DFT results

NbSnS2Se2 (P-3m1), neutral S-on-Se antisite, 24-atom cell
functional: r²SCAN+D3(BJ)
density of states N(E) averaged over approximately EF ± 0.4 eV: 0.303 states/eV per atom

HfKO3 (C2/c)
functional: hybrid DFT (HSE06)
calculated bandgap energy: 5.5 eV